HSE06+D3 predicts that Mo₂WSe₆ [P6̄m2, hexagonal] has a computed direct gap E_g,dir of 1.818 eV and a direction-averaged hole mass m_h (harmonic mean) of 1.067 m_e.

PET-OMat-S (machine-learned potential) gives Ba2CoCuN2 [Pmmm] a B_0 of 84 GPa.

rSCAN predicts that MoYN₃ [Ama2, orthorhombic] (remark: doubtful) has an electron effective mass m* of 0.69 m_e.

GGA-PBEsol gives SnGe₄Si₇ [Cm, monoclinic] an E_f of 0.07 eV atom⁻¹.